According to r2SCAN, Cd1 Mg5 Se7 Zn1 (Imm2) has an energy of mixing from Mg5Zn2Se7 and Mg5Cd2Se7 in the Immm structure of -0.246 meV/atom.